Computed values

TaCuAu in P-6m2, hexagonal / r²SCAN / zz component of the Ta electric-field-gradient tensor in its principal axis system: -7.48 ×10²¹ V/m² / Ta quadrupolar asymmetry parameter η_Q: 0.00 / Ta NQCC (absolute value): 574 MHz / frequency of the uppermost Ta NQR line: 123 MHz / zz component of the Cu electric-field-gradient tensor in its principal axis system: 4.07 ×10²¹ V/m² / Cu quadrupolar asymmetry parameter η_Q: 0.00
CoSeO3·2H2O in P21/c, monoclinic / r2SCAN+U / single-crystal elastic constant C11: 138 GPa / single-crystal elastic constant C12: 37.6 GPa / single-crystal elastic constant C13: 34.2 GPa / single-crystal elastic constant C22: 78.1 GPa / single-crystal elastic constant C23: 32.5 GPa / single-crystal elastic constant C33: 65.6 GPa
Sr3Pd5Al6 in Pmmn / r²SCAN / n(Pd 4d) per atom summed over filled states: 9.4 / centroid of the occupied Pd 4d PDOS (E_F = 0): -3.51 eV / n(Al 3p) per atom summed over filled states: 2.3 / centroid of the occupied Al 3p PDOS (E_F = 0): -2.81 eV
RbNpSbO6 in Imma, orthorhombic / r2SCAN shifted to the HSE06 gap / refractive index along the a axis at 589 nm: 2.03 / refractive index at 589 nm for light polarized along b: 2.06 / refractive index n in the crystallographic c direction at λ = 589 nm: 2.02
Y2RhTe in R3m, rhombohedral / r2SCAN+rVV10 / ε′(633 nm): 6.1 / optical dielectric constant (imaginary part, 633 nm): 10
NaBi2Sb3O11 in Pn-3, 121Sb Mössbauer spectrum / r²SCAN / δ_IS (Sb, rel. to InSb): 8.19 mm/s / Sb quadrupole coupling constant: -1.66 mm/s / zz component of the Sb electric-field-gradient tensor in its principal axis system: 3.78 ×10²¹ V/m² / Sb quadrupolar asymmetry parameter η_Q: 0.70
Ti2Pt2GaAl in P-6m2, hexagonal / r²SCAN / Ga NQCC (absolute value): 39.5 MHz / frequency of the uppermost Ga NQR line: 19.7 MHz / zz component of the Al electric-field-gradient tensor in its principal axis system: 3.18 ×10²¹ V/m² / Al quadrupolar asymmetry parameter η_Q: 0.00 / Al NQCC (absolute value): 11.3 MHz / frequency of the uppermost Al NQR line: 3.38 MHz
ScZr2Cu in Immm, orthorhombic / r²SCAN / intraband plasma frequency: 4.20 eV / Fermi velocity v_F (rms): 3.94 ×10⁵ m/s / electrical resistivity times electron MFP: 11.5 ×10⁻¹⁶ Ω m² / minimum plasma frequency: 3.22 eV / maximum plasma frequency: 4.72 eV / figure of merit ρλ along the optimal transport axis: 9.65 ×10⁻¹⁶ Ω m²
Na2Sb2(C2O4)F6 in C2/c, monoclinic / r²SCAN / n(O 2p) per atom summed over filled states: 4.7 / band center ε_2p − E_VBM of occupied O states: -3.60 eV / n(F 2p) per atom summed over filled states: 5.6 / band center ε_2p − E_VBM of occupied F states: -3.93 eV
La6CuAu5 in Immm, orthorhombic / r²SCAN / ρλ along the worst axis: 13.9 ×10⁻¹⁶ Ω m²
Ag2ZnF8 in P4/mcc / r²SCAN / bandgap pressure coefficient α_P: -14.7 meV/GPa / calculated ∂E_g/∂(ln V): 0.57 eV / calculated volume deformation potential of the minimum direct band gap: 0.57 eV / bulk modulus under hydrostatic loading: 38.9 GPa
Hf2Ru3Ga in P4/mmm, tetragonal / r²SCAN / CIE L*: 75 / a* (CIELAB colour): -1 / color parameter b*: -2 / chroma in the CIE L*a*b* colour space: 2